Calculated properties

When a neutral Ge atom on Si's site in strained Si(001)-2x1:H (−1.5% in-plane, negative for compression) (slab model with a 2.29 nm² lateral cell) is calculated with RPBE//r2SCAN+rVV10 (remark: r2SCAN+rVV10 missed its lab check), the ΔE(9→6), negative when favorable is 0.00 eV.
We ran RPBE//r2SCAN+rVV10 on a neutral Sn atom on Si's site in unpassivated, adsorbate-free Si(001) surface, 2×1 (slab model with a 2.36 nm² lateral cell) (remark: r2SCAN+rVV10 missed its lab check) and found that its ΔE(9→6), negative when favorable is -0.02 eV.
We ran rev-vdW-DF2//r2SCAN+rVV10 on a neutral Sn atom on Ge's site in Cl-covered Ge(001)-2×1 (1.28 nm² cell) (remark: r2SCAN+rVV10 missed its lab check) and found that its ΔE(9→6), negative when favorable is -0.01 eV.
When a neutral C atom on Si's site in strained Si(001)-2x1:H (+3.0% in-plane, negative for compression) (slab model with a 2.51 nm² lateral cell) is calculated with HSE06-D3(BJ)//r2SCAN+rVV10 (remark: r2SCAN+rVV10 missed its lab check), the ΔE(9→6), negative when favorable is -0.03 eV.
When a neutral As atom on Si's site in H-covered Si(001)-2×1 (2.36 nm² cell) is calculated with RPBE//r2SCAN+rVV10 (remark: r2SCAN+rVV10 missed its lab check), the ΔE(9→6), negative when favorable is 0.01 eV and the segregation energy from the ninth atomic layer to the top atomic layer, with that site's H gone to the gas as ½ H2 (negative if favourable) is -1.00 eV.
We ran HSE06-D3(BJ)//r2SCAN+rVV10 on a neutral Ga atom on Si's site in H-covered Si(001)-2×1, strained by +3.0% in its plane (2.51 nm² cell) (remark: r2SCAN+rVV10 missed its lab check; its electronic state is in doubt) and found that its ΔE(9→6), negative when favorable is 0.00 eV and its segregation energy from the ninth atomic layer to the top atomic layer, with that site's H gone to the gas as ½ H2 (negative if favourable) is -0.34 eV.
We ran RPBE//r2SCAN+rVV10 on a neutral In atom on Si's site in Cl-passivated Si(001)-(2×1) (slab model with a 2.36 nm² lateral cell) (remark: r2SCAN+rVV10 missed its lab check) and found that its ΔE(9→6), negative when favorable is -0.03 eV and its segregation energy from the ninth atomic layer to the top atomic layer, with that site's Cl gone to the gas as ½ Cl2 (negative if favourable) is 0.65 eV.
When a neutral B atom on Ge's site in H-covered Ge(001)-2×1 (1.28 nm² cell) is calculated with RPBE//r2SCAN+rVV10 (remark: r2SCAN+rVV10 missed its lab check), the ΔE(9→6), negative when favorable is 0.00 eV and the segregation energy from the ninth atomic layer to the top atomic layer, with that site's H gone to the gas as ½ H2 (negative if favourable) is 0.80 eV.